First-principles data

Q: What does rev-vdW-DF2 give for the reaction Ru(EtCp)2* → Ru(EtCp)* + (EtCp)* on Ru(0001) precovered with 10.1 H per nm² (1.59 nm² cell) (remark: this method missed its lab check on clean surfaces' barriers; the search may have missed a lower arrangement of the layer; the clean surface's value is doubtful; DFT didn't follow the whole path)?
A: The transition-state destabilisation relative to the clean surface, both energies referenced to the gas (positive = less stable) is 0.04 eV.

Task: estimate the RPBE//rev-vdW-DF2 result for the reaction N2H4* → 2 NH2* on Mo(110) precovered with 1.1 PhEt per nm² (1.75 nm² cell, PhEt: ethylbenzene) (remark: the clean surface's cell may differ in width).
Answer: transition-state destabilisation relative to the clean surface, both energies referenced to the gas (positive = less stable) 0.25 eV